Computed values

Formula; Case; Method; Distance from Sb to O (the 5th to 6th nearest O) [Å]; Stretching force constant between Sb and O (the 5th to 6th nearest O) [eV/Å²]
beta-Ga2O3; point defect Sb_Ga, octahedral Ga site, neutral; DFT (PBEsol); 2.31; 2.0